First-principles data

Pt5Ag3 (Cmmm), neutral Pt_Ag center (next to 4 Ag and 8 Pt), platinum-rich, 32 atoms/cell by r2SCAN+SOC (remark: doubtful: it includes the strain energy of another functional's geometry) → ΔEf 0.1 eV
RuIr2Si2 (P-3m1) by WC → near-Fermi-level density of states (DOS, window half-width ≈ 0.2 eV) 0.546 states/eV per atom
Mg2Sn2GeO8 (C2) by hybrid DFT (HSE06) → average distance between Ge and its 6 nearest neighbours 1.917 angstrom, average distance between Sn and its 6 nearest neighbours 2.064 angstrom
Ca2CdAsSb (100) surface (Cmc21), thickness t = 6.6 Å by TASK → EA 2.7 eV